First-principles data

Within DFT-PBEsol, Ti3As3Te in No. 217 is found to have a magnetization M of 0.00 μ_B/atom.
Sr3LaMnCrO8 in Amm2 was studied in r2SCAN+U, where its D_calc equals 5.79 g cm⁻³ and its decomposition energy ΔEd (compound minus competing phases) equals -11 meV atom⁻¹.
The point defect V_Sn[0] in Th3Sc3Zr4Pt7Au3Pb7Sn3 in No. 160 (Sn-rich) was studied in r2SCAN+rVV10, where its E_f equals 4.71 eV.
Within r2SCAN+rVV10, GaTaW8Se3S15 in No. 164 is found to have a V/N of 20.3 Å^3/atom.
Within band alignment (HSE06, as a correction to r2SCAN+rVV10), the (0001) surface of AgNbO3 in R-3 (against: water) is found to have a HER driving force of conduction-band electrons at pH 7 from HSE06 of 1.65 eV, an E(O₂/H₂O) − EV (HSE06, pH 7) of 0.98 eV and a HSE06 limiting driving force for water splitting at pH 7 on the most stable surface of 0.98 eV.
Within DFT (r2SCAN), CsPd4S2 in No. 65 is found to have a V/N of 20.8 Å^3/atom.
Within DFT (r2SCAN), Nb3Fe3Si2 in No. 166 is found to have a ΔHf of -0.34 eV atom⁻¹.
The (11-1) surface plane of Pd4Sb in No. 12 was studied in DFT (r2SCAN), where its surface energy γ equals 1.25 J/m².
Within DFT (r2SCAN), the (001) surface plane of MnFe4Si3 in No. 38 is found to have a surface energy γ of 2.03 J/m².
Ta6In3C4 in No. 187 (compare: mixture) was studied in DFT-PBEsol, where its PBEsol equilibrium volume equals 14.57 Å^3/atom and its formation energy calculated with the PBEsol functional equals -0.507 eV atom⁻¹.
LiMnFeO4 in No. 91 was studied in r2SCAN+U, where its D_calc equals 4.28 g cm⁻³ and its decomposition energy ΔEd (compound minus competing phases) equals 7 meV atom⁻¹.
Within r2SCAN+rVV10, TlBiSn6Te8 in No. 225 is found to have a rigidity modulus of 29 GPa and a modulus of elasticity in tension of 71 GPa.
Within r2SCANh, LaAsS in No. 62 is found to have a magnetization M of 0.00 μ_B/atom.
Within DFT (r2SCAN), Be4GeSi2BC3N in No. 160 is found to have a D_calc of 3.49 g cm⁻³, a decomposition energy ΔEd (compound minus competing phases) of 165 meV atom⁻¹ and a cohesive energy of 5.45 eV atom⁻¹.
The point defect H_i in B14As3P11 in No. 5 was studied in r2SCAN+rVV10, against HSE06's band edges, where its deepest defect level measured from the nearest band edge equals 0.85 eV, its donor ionization energy equals 1.04 eV, its acceptor CTL w.r.t. VBM equals 1.49 eV and its E_f(H_i⁺, EF = E_VBM) equals 2.21 eV.
Within DFT (r2SCAN), the (113) surface plane of TaNi4Be in No. 129 (no spin) is found to have a work function of 5.01 eV.
Within r2SCAN+U, β′-MoO3 in P21/c is found to have a Fröhlich polaron coupling constant αe of conduction-band electrons of 2.48, a Fröhlich polaron binding energy for electrons of 169.9 meV, a large-polaron mass m_pol (electrons) of 1.380 m_e, an ε∞ (polaron model input) of 5.43 and a mode-averaged longitudinal polar-optical phonon energy of 68 meV.
PdSiSe in No. 198 was studied in DFT (r2SCAN), where its D_calc equals 6.63 g cm⁻³ and its cohesive energy equals 4.19 eV atom⁻¹.
CaZnPbAs2 in No. 160 was studied in rev-vdW-DF2, where its ΔHf equals -0.56 eV atom⁻¹.
Within DFT (r2SCAN), Y2TeO6 in P42/mnm is found to have a D_calc of 5.44 g cm⁻³, a decomposition energy ΔEd (compound minus competing phases) of 74 meV atom⁻¹ and a cohesive energy of 5.78 eV atom⁻¹.
PdPt3Sc4O14 in No. 166 was studied in DFT (r2SCAN), where its theoretical lowest direct bandgap equals 2.09 eV.
Measurements on GeO2 (amorphous) find a shear modulus of 18 GPa. Measurements on GeO2 (amorphous, vitreous) find a Young's modulus of 43.3 GPa (298 K). Within DFT-PBEsol, GeO2 in No. 87 is found to have a rigidity modulus of 55 GPa and a modulus of elasticity in tension of 145 GPa.
Ba5Ta2O10 in No. 5 was studied in DFT (r2SCAN), where its D_calc equals 7.20 g cm⁻³ and its cohesive energy equals 6.37 eV atom⁻¹.
Within DFT (r2SCAN), the (010) surface plane of TlAgMg23Cd7O32 in No. 8 is found to have a surface energy γ of 1.29 J/m².